First-principles data

crystal & symmetry & case & functional & remark & result \\
\hline
underdense amorphous InGaZnO$_{4}$ of density 5.24 g/cm³ & - & O atom (of a hydroxyl; neighbours Ga at 1.95 Å (which has 5 O), In at 2.28 Å (6 O); H at 0.964 Å; 0.96 Å from the defect) at interstitial H (charge -1; as a hydroxyl; nearest metals Ga at 2.4 Å, Zn at 2.8 Å, In at 2.9 Å, Ga at 3.0 Å and Ga at 3.2 Å) & LAK ΔSCF on r²SCAN geometries & a learned potential made the glass; it may ionize in a larger cell; metals trap two of the electrons, and in HSE06 such forms are almost never as stable as charge +1; includes a lasting rearrangement of the glass; without the cell's charged background, about 0.2 eV higher per unit of positive charge & O 1s XPS binding energy shift vs. the mean over O atoms in the defect-free film 1.38 eV \\
layer of (100)-oriented o-HfO$_{2}$ with an amorphous SiO$_{2}$ underlayer & - & O atom (bonded to 2 Si at 1.60 to 1.61 Å with an angle of 151°; 5.5 Å from the defect's centre; 3.6 Å into the amorphous SiO2 from the interface) at interstitial O (charge 0; 6.2 Å into the amorphous SiO2 from the interface) in a stack & r²SCAN ΔSCF on HSE06 geometries & atoms' shifts narrowly missed their lab check; one small model of the interface & ΔE$_{B}$(O 1s) relative to the same atom in the defect-free system 0.01 eV \\
clean Cu(111) surface & - & O atom (in C3H9GeO3; bonded to C and Ge) of reacted Ge(OMe)4 (split into C3H9GeO3 (on Cu) and CH3O (on Cu)), coverage 1.14 × 10¹⁴ cm⁻² & r²SCAN ΔSCF on r²SCAN+rVV10 geometries & not checked against measurements; other products may be lower & core-level O 1s binding-energy shift (relative to O bonded to C and Ge in gaseous Ge(OMe)4, after adding the adsorbate-free surface's work function) -1.52 eV; initial-state part of the O 1s shift (relative to O bonded to C and Ge in gaseous Ge(OMe)4, after adding the adsorbate-free surface's work function) 0.67 eV; final-state (screening) part of the O 1s shift (relative to O bonded to C and Ge in gaseous Ge(OMe)4, after adding the adsorbate-free surface's work function) -2.19 eV \\
β-gallium(III) oxide & - & Au$_\text{Ga}$ defect, charge 0, on the Ga site with 6 O at 1.94 to 2.07 Å, atom: O with 2 Ga at 1.79 to 1.86 Å, 2.5 Å from the defect & PBEsol ΔSCF on r²SCAN geometries & such values missed their lab check & O 1s BE shift referenced to the same crystallographic site in the pristine host -1.08 eV; O 1s core-level binding energy shift relative to the average over O sites in the perfect crystal -1.30 eV \\
amorphous In-Zn-O with In:Zn = 1:3 & - & O atom (of a hydroxyl; neighbours Zn at 1.97 Å (which has 4 O), Zn at 1.99 Å (5 O), Zn at 2.02 Å (3 O); H at 1.014 Å; 1.01 Å from the defect) at interstitial H (charge -1; as a hydroxyl; nearest metals Zn at 2.2 Å, Zn at 2.3 Å, Zn at 2.4 Å, Zn at 2.6 Å and In at 2.8 Å) & LAK ΔSCF on r²SCAN geometries & a learned potential made the glass; it may ionize in a larger cell; metals trap two of the electrons, and in HSE06 such forms are almost never as stable as charge +1; without the cell's charged background, about 0.2 eV higher per unit of positive charge & O 1s XPS binding energy shift vs. the mean over O atoms in the defect-free film 0.78 eV \\
quartz (silica) & P3$_{2}$21 & Na$_\text{i}$-Ge$_\text{Si}$ pair, charge +1, atom: O with 1 Si at 1.64 Å, 1 Ge at 1.76 Å and 1 Na at 2.39 Å, 1.8 Å from the defect & HSE06 ΔSCF on r²SCAN geometries & such values missed their lab check & O 1s XPS chemical shift relative to the defect-free host 1.03 eV \\
bare α-Al2O3(0001) & - & O atom (in C5HF6O2; bonded to C, and to Al of the surface; one of 2 alike) of reacted hexafluoroacetylacetone (enol) (split into C5HF6O2 (on Al) and H (on O)), coverage 0.73 per nm² & PBEsol ΔSCF on r²SCAN+rVV10 geometries & not checked against measurements; other products may be lower; less sure, as electrons probably drifted into a level that the hole pulls down & core-level O 1s binding-energy shift (relative to O bonded to C in gaseous Hhfac) -0.48 eV \\
SiO$_{2}$ film on the Si(110) substrate & - & O atom (bonded to 1 H at 0.97 Å and 2 Si at 1.74 to 1.87 Å; bonded to the added H; 1.0 Å into the amorphous SiO2 from the interface) at interstitial H (charge +1; 1.2 Å into the amorphous SiO2 from the interface) in a stack & HSE06 ΔSCF & atoms' shifts narrowly missed their lab check; one small model of the interface & ΔBE(O 1s) vs. the interior mean of defect-free amorphous SiO$_{2}$ 2.45 eV \\